Calculated properties

Q: What does TPSS give for TaNbCN (P3m1) (on the lattice of TaMoCN)?
A: The DOS near E_F (about ±0.4 eV) is 0.468 states/eV per atom.